DFT results

InPd2Hf [P4/mmm]; DFT (PBEsol); atomic volume 17.7 Å³ per atom
Sn6Pb2Se7S [Cm], +1% biaxial strain in the (010) plane; r2SCAN+rVV10; atomic volume 27.3 Å³ per atom
BiCuO2 [Pma2], at 10 GPa; DFT (LDA); atomic volume 12.8 Å³ per atom
Bi2Fr9Sb [Immm], -0.75% biaxial strain in the (010) plane; DFT (PBEsol); atomic volume 50.7 Å³ per atom
Lu2GeTe [I-42d]; DFT (PBEsol); atomic volume 34.5 Å³ per atom
C6H4Br2O2S [Pc], -2% biaxial strain in the (001) plane; rVV10; atomic volume 12.9 Å³ per atom
ZrBiLaPbO6 [R3]; BLYP; atomic volume 17.4 Å³ per atom
AlInNb4C2 [P-6m2]; DFT (r2SCAN); atomic volume 15.2 Å³ per atom
Ir2BC [P-6m2]; DFT (PBEsol); atomic volume 10.6 Å³ per atom
C6H6IP [P2_1/m], -2.4% uniaxial strain along [010]; optB88-vdW; atomic volume 12.7 Å³ per atom
Mo3Ru2Nb3 [Immm]; DFT (r2SCAN); atomic volume 16.0 Å³ per atom
In4Au3 [C2/m]; DFT (r2SCAN); atomic volume 23.0 Å³ per atom